DFT results

Calculations on Li5NI2 in Immm with r2SCAN yield an elastic constant C$_{44}$ of 11.7 GPa, an elastic constant C$_{55}$ of 8.0 GPa and an elastic constant C$_{66}$ of 22.7 GPa.
With r2SCAN, we obtain for the Pd-Zn compound Pd$_{13}$Zn$_{2}$ in P-1 a shortest Pd–Zn bond length of 2.68 Å and a nearest-neighbour spacing d(Pd–Pd) of 2.69 Å.
Calculations on CsYCuBr5 in C2/c with r2SCAN+rVV10 shifted to the HSE06 gap yield an index of refraction at 589 nm for light polarized 27° from the c-axis of 1.84, a refractive index n at 48° from [100] (λ = 589 nm) of 1.89 and a n (E ∥ b, λ = 589 nm) of 1.90.
Calculations on C$_{15}$H$_{11}$N$_{3}$O$_{3}$ in Cc with r2SCAN+rVV10 yield a K/G of 2.26, a compressional wave velocity of 3.94 km s⁻¹, a v$_{t}$ of 2.08 km s⁻¹, an average acoustic velocity of 2.32 km s⁻¹, a Debye temperature of 325 K and a κ$_{ph}$,min of 1.0 W m-1 K-1.
Calculations on the Ca-Ir-Zn compound Ca$_{3}$IrZn in P2$_{1}$/c with r2SCAN yield an orbital-resolved DOS at E$_{F}$ for Ca 3d (eV⁻¹ per Ca atom) of 0.49, an orbital-resolved DOS at E$_{F}$ for Ir 5d (eV⁻¹ per Ir atom) of 0.31 and an orbital-resolved DOS at E$_{F}$ for Zn 3d (eV⁻¹ per Zn atom) of 0.008.
Calculations on the ytterbium rhodium iridium oxide Yb$_{2}$RhIrO$_{6}$ in C2/m with r2SCAN yield a density of states at the Fermi level with spin-orbit coupling of 0.82 per eV per atom.
Calculations on the barium lanthanum iridium oxide Ba$_{4}$LaIr$_{3}$O$_{12}$ in C2/m with r2SCAN yield a density of states effective mass for electrons of 7.3 m_e, an electron effective density of states (Nc) at 300 K of 4.9e+20 cm^-3, an energy of the next same-spin conduction band above the lowest conduction band of 0.59 eV, an effective mass of holes of 3.6 m_e, a m$_{dh}$* of 6.1 m_e and an effective density of states for holes at T = 300 K of 3.8e+20 cm^-3.
With r2SCAN, we obtain for the holmium nickel arsenide Ho$_{2}$NiAs$_{2}$ in P6$_{3}$/mmc a Ho 5d orbital occupancy per atom of 2.1, a Ni 3d orbital occupancy per atom of 9.0, a mean energy of the filled nickel 3d states measured from the Fermi level of -1.70 eV, an As 4s orbital occupancy per atom of 1.5, a mean energy of the filled arsenic 4s states measured from the Fermi level of -11.29 eV and an As 4p orbital occupancy per atom of 3.9.